Simulation summary

1. gaseous WH2(HCOO)Cp: r2SCAN-D4//ωB97X-D3(BJ) spin-splitting energy E(S = 1) − E(S = 0) 16.2 kJ/mol
2. gaseous Cr(PF3)5: ωB97M-V//PBE0-D3(BJ) E(S = 1) − E(S = 0) 37.8 kJ/mol
3. gaseous RuH(CH3)(tmm)(CO)2, tmm: trimethylenemethane: r2SCAN-D4//ωB97X-D3(BJ) (remark: a species has a lower, rearranged form) spin-splitting energy E(S = 1) − E(S = 0) 5.7 kJ/mol
4. gaseous [WEt5]2: r2SCAN-D4//PBE0-D3(BJ) (remark: a ground state's spin is unsure) E(S = 1) − E(S = 0) 5.0 kJ/mol
5. gaseous Mo(CH2CHCH2)Cp(CO): r2SCAN-D4//ωB97X-D3(BJ) spin-splitting energy E(S = 1) − E(S = 0) 9.8 kJ/mol
6. gaseous ScI: ωB97M(2)//PBE0-D3(BJ) (remark: a ground state's spin is unsure) E(S = 1) − E(S = 0) -12.0 kJ/mol
7. gaseous Ru(CO)3: PBE0-D3(BJ)//ωB97X-D3(BJ) spin-splitting energy E(S = 1) − E(S = 0) 30.8 kJ/mol
8. gaseous Mo(N(CH3)2)3Cl: r2SCAN-D4//ωB97X-D3(BJ) spin-splitting energy E(S = 1) − E(S = 0) 3.2 kJ/mol
9. gaseous [VEt4]2: ωB97M-V//PBE0-D3(BJ) (remark: spin-contaminated; a ground state's spin is unsure; a species has a lower, rearranged form) E(S = 1) − E(S = 0) 0.1 kJ/mol
10. gaseous [W(NMe2)5]2: ωB97M(2)//PBE0-D3(BJ) (remark: a ground state's spin is unsure) E(S = 1) − E(S = 0) 0.0 kJ/mol
11. gaseous RuO2(SiH3O)2: r2SCAN-D4//ωB97X-D3(BJ) spin-splitting energy E(S = 1) − E(S = 0) 19.8 kJ/mol
12. gaseous Ni(dmap)2, dmap: 1-dimethylamino-2-propoxide: PBE0-D3(BJ)//ωB97X-D3(BJ) spin-splitting energy E(S = 1) − E(S = 0) 5.3 kJ/mol
13. gaseous Cu(NH2)2Cl: PBE0-D3(BJ)//ωB97X-D3(BJ) (remark: spin-contaminated) spin-splitting energy E(S = 1) − E(S = 0) 11.9 kJ/mol
14. gaseous CoCp(CO)(N2): r2SCAN-D4//PBE0-D3(BJ) (remark: a ground state's spin is unsure) E(S = 1) − E(S = 0) 63.6 kJ/mol
15. gaseous ScF: ωB97M-V//PBE0-D3(BJ) (remark: spin-contaminated; a ground state's spin is unsure) E(S = 1) − E(S = 0) 14.7 kJ/mol
16. gaseous RuOF2: r2SCAN-D4//PBE0-D3(BJ) (remark: a ground state's spin is unsure) energy of the triplet relative to the singlet -1.4 kJ/mol
17. gaseous Co(C2H5)I(CO)2(NO): PBE0-D3(BJ)//ωB97X-D3(BJ) (remark: spin-contaminated) spin-splitting energy E(S = 1) − E(S = 0) 39.2 kJ/mol
18. gaseous WO2: ωB97M-V//PBE0-D3(BJ) (remark: spin-contaminated) E(S = 1) − E(S = 0) 20.7 kJ/mol
19. gaseous NiMe2(tmeda), tmeda: tetramethylethylenediamine: ωB97M(2)//PBE0-D3(BJ) E(S = 1) − E(S = 0) 135.4 kJ/mol
20. gaseous [V(nPr)4]2: PBE0-D3(BJ) (remark: a ground state's spin is unsure) E(S = 1) − E(S = 0) 0.0 kJ/mol
21. gaseous RuOF4: PBE0-D3(BJ)//ωB97X-D3(BJ) spin-splitting energy E(S = 1) − E(S = 0) 22.1 kJ/mol
22. gaseous MoCpCl(CO)2: r2SCAN-D4//ωB97X-D3(BJ) spin-splitting energy E(S = 1) − E(S = 0) 6.7 kJ/mol
23. gaseous Mo(MeCp)(CO)(NO): r2SCAN-D4//ωB97X-D3(BJ) spin-splitting energy E(S = 1) − E(S = 0) 22.7 kJ/mol
24. gaseous Ni(Me-amd)2, Me-amd: N,N'-dimethylacetamidinate: r2SCAN-D4//PBE0-D3(BJ) energy of the triplet relative to the singlet 34.4 kJ/mol
25. gaseous RhH(acac)(NH2), acac: acetylacetonate: r2SCAN-D4//ωB97X-D3(BJ) spin-splitting energy E(S = 1) − E(S = 0) 22.0 kJ/mol
26. gaseous [V(iPr)4]2: ωB97M(2)//PBE0-D3(BJ) (remark: a ground state's spin is unsure) E(S = 1) − E(S = 0) 0.0 kJ/mol
27. gaseous Os(PF3)4: PBE0-D3(BJ) E(S = 1) − E(S = 0) 29.9 kJ/mol
28. gaseous Ru(allyl)2: ωB97M(2)//PBE0-D3(BJ) (remark: a ground state's spin is unsure) E(S = 1) − E(S = 0) 31.1 kJ/mol
29. gaseous RhH(SiH3)Cl3: PW6B95-D3(BJ)//ωB97X-D3(BJ) (remark: a ground state's spin is unsure; a species has a lower, rearranged form) spin-splitting energy E(S = 1) − E(S = 0) 16.0 kJ/mol
30. gaseous CoCp(CO)(SMe2): ωB97M-V//PBE0-D3(BJ) (remark: a ground state's spin is unsure) E(S = 1) − E(S = 0) 11.2 kJ/mol